| compound | system | theory | remark | surface-dipole contribution to the work function change on coating (vacuum-level step, no band bending) [eV] |
|---|---|---|---|---|
| H-passivated Ge(111) surface with one H per top-layer Ge | ordered monolayer of the alkene C12H7F17 (Ge-H* + R-CH=CH2 → Ge-CH2CH2R*, R = 1H,1H,2H,2H-perfluorodecyl), grafting density 2.41 molecules/nm², 1 per simulation cell | BEEF-vdW on rev-vdW-DF2 geometries | this kind of calculation missed its lab check; such changes were mostly too negative | -0.06 |